Computed values

- A15 Zr3Sn (space group #223), Sn_{Zr}⁰ center, tin-rich, 32 atoms/cell: DFT-r2SCAN formation energy -0.8 eV
- HfSeTe (space group #156), Se_{Te}⁰ center, 27-atom supercell, referenced to the pure elements: MACE-MPA-0 (machine-learned potential) (remark: doubtful: it includes the strain energy of another functional's geometry) formation energy -0.9 eV
- SnPb3Se4 (space group #221), Vac_{Sn}⁰ center, 32-atom supercell, referenced to the pure elements: DFT-r2SCAN formation energy 1.3 eV
- Tl3Br2I (space group #187), O_{i}⁰ center, 24-atom supercell, referenced to the pure elements: RPBE formation energy 0.8 eV
- ScInSb2Te6, Vac_{Te}⁰ center (site 3 of 6) in a sheet, 20-atom supercell, referenced to the pure elements: DFT-PBE (remark: doubtful: it includes the strain energy of another functional's geometry) formation energy 1.5 eV
- SnSi13 (space group #146), Vac_{Si}⁰ center (site 1 of 5), silicon-rich, 42 atoms/cell: DFT-r2SCAN (remark: doubtful) formation energy 3.2 eV
- InGaAl2O6 (space group R3), neutral O interstitial, 40-atom cell, from the pure elements: MACE-MPA-0 (machine-learned potential) formation energy 2.5 eV
- TaWS2Se2 (space group #156), Vac_{S}⁰ center (next to 3 Ta), 24-atom supercell, referenced to the pure elements: PBE+D3(BJ) formation energy 3.4 eV
- Mg3CdHg5Zn3S12 (space group #157), Vac_{Hg}⁰ center (site 2 of 3), 24-atom supercell, referenced to the pure elements: DFT-PBEsol formation energy 2.7 eV
- Ga5AlP6 (space group #6), Vac_{Ga}⁰ center (site 5 of 5), 24-atom supercell, referenced to the pure elements: MACE-MPA-0 (machine-learned potential) formation energy 2.8 eV
- Ba2GeSi (space group #38), Ge_{Si}⁰ center, 28-atom supercell, referenced to the pure elements: DFT-PBEsol formation energy -0.3 eV
- InGa2AlO6 (space group #146), Li_{i}⁰ center, 40-atom supercell, referenced to the pure elements: DFT-PBE formation energy 0.5 eV